Crystal  Theory  Remark  Formation energy [eV/atom]
amorphous Si57La23Ta20 oxide  DFT (r2SCAN)  a learned potential made the glass  -3.109